Calculated properties

Experiment gives SnS2 (P-3m1) a band gap of 2.3 eV (hexagonal). r2SCAN+D3(BJ) predicts that 2H-stannic sulfide (space group P-3m1) has a theoretical maximum bandgap in the neighbourhood of the Fermi energy of 1.756 eV and a theoretical E_gap (HOMO-LUMO) of 1.756 eV.
Measurements on CuPt (R-3m) find a = 2.7, c = 12.9 Å (L1_1 (rhombohedral, ordered)). r2SCAN gives L11 CuPt a lattice parameter a of 10.90 angstrom and a unit-cell edge length c of 12.70 angstrom.
PBEsol predicts that a neutral manganese vacancy in Co₂GeMn (space group P4/mmm) (32-site supercell, all Δμ = 0 relative to the elemental phases) has an energy of formation of 1.86 eV.
PBEsol gives osmium replacing iron (next to 8 Fe) in D03 Fe₃Ga (1 out of 24) a N(E) within ~0.4 eV of EF of 1.046 states/eV per atom, a spin polarization ratio near the Fermi energy of -16.92 %, a net spin magnetic moment per cell of 45.15 μB and a maximum spin magnetic moment on a single atom of 2.459 μB.
rev-vdW-DF2 gives the (001) surface of scheelite-type CaMoO4 (space group I41/a) (5.7 Å film) an electron affinity (EA) of 3.91 eV.
HSE06 gives AlHf₄N₂Zn (space group P-6m2) a theoretical band gap Eg of 0.00 eV.
SOGGA predicts that zirconium replacing platinum in Cu3Au-type Pt₃V (1 out of 24) has a N(E) within ~0.4 eV of EF of 1.040 states/eV per atom, a spin polarization ratio near the Fermi energy of 58.50 %, a net spin magnetic moment per cell of 12.66 μB and a maximum spin magnetic moment on a single atom of 1.519 μB.
GW (G₀W₀@r2SCAN) gives orthorhombic BeSiN2 (space group Pna21) a theoretical maximum bandgap in the neighbourhood of the Fermi energy of 6.859 eV and a theoretical E_gap (HOMO-LUMO) of 6.859 eV.
TM predicts that a (010) film of AgAlTe2 (about 9 Å thick ({110} on the underlying cubic axes)) has an ionisation energy of 4.80 eV.
HISS predicts that the (110) face of Hf₅Rh₄Zn (space group P4/mmm) (9.3-Å-thick slab) (remark: doubtful: it includes the strain energy of another functional's geometry) has a surface energy σ of 1.57 J/m².
r2SCAN predicts that a neutral C interstitial in LaAlGe (space group P-6m2) (24-atom cell, from the pure elements) (remark: doubtful: it includes the strain energy of another functional's geometry) has an energy of formation of 1.25 eV.
HISS+SOC predicts that an ultrathin sheet of ClCuSe₂ (space group P2₁/c) (layer count 2) has an electron effective mass m* of 1.41 m_0.
revTPSS predicts that a neutral native antimony interstitial in Sb₁₁Sn (space group P3m1) (48-atom cell, Sb-rich growth conditions) (remark: doubtful: it includes the strain energy of another functional's geometry) has an energy of formation of 1.81 eV.
PBEsol predicts that CoGa₃Ni₂ (space group P4/mmm) has a K0 of 184 GPa.
PBEsol gives Ca₆S₃SeTe₂ (space group C2) a K0 of 51 GPa.
r2SCAN gives the (10-10) face of Au₂MgY (space group P6₃/mmc) (12.0-Å-thick slab) a surface energy σ of 1.44 J/m².
r2SCAN gives the (10-10) face of B₆MoZr₂ (space group P6/mmm) (13.9-Å-thick slab) a surface energy σ of 2.66 J/m².
PBEsol predicts that NTi₃Zr (space group Pm-3m) has a N(E) within ~0.4 eV of EF of 0.948 states/eV per atom.
MACE-MPA-0 (machine-learned potential) gives HfO₄Ti₃Zr₄ (space group P3m1) a Hill shear modulus of 76.50 GPa, an E_VRH of 201.7 GPa, an elastic stiffness c11 of 289.0 GPa, an elastic stiffness c12 of 121.5 GPa, an elastic stiffness c13 of 138.4 GPa and an elastic stiffness c33 of 292.9 GPa.
HISS predicts that a neutral Ni-on-Fe antisite in Fe3PtNi4 (space group R-3m) (32-atom cell) (remark: doubtful: the cells may be in different spin or electronic states, so their differences needn't come from the stated change) has a N(E) within ~0.4 eV of EF of 0.177 states/eV per atom, a spin polarization ratio near the Fermi energy of -9.19 %, a net spin magnetic moment per cell of 51.09 μB and a maximum spin magnetic moment on a single atom of 3.452 μB.
PBEsol gives phosphorus replacing sulfur in Cu₂GeS₂Te₂Zn (space group C2) (1 out of 8) a theoretical E_gap (HOMO-LUMO) of 0.000 eV.
PBEsol+DMFT gives antimony replacing niobium (site 1 of 2) in N₄Nb₂VZr (space group Pmm2) (dopant: Sb, 25%) a largest screened d-shell local moment in the paramagnetic phase of 0.217 μB and a maximum instantaneous local moment of a d shell of 1.726 μB.
r2SCAN gives AlN₂Ti (space group R-3m) a V/N of 8.9 Å³ per atom.
PBEsol+DMFT gives the (100) surface of MnCoNi2 (space group I4/mmm) (5.2 Å film) a theoretical band gap Eg of 0.00 eV.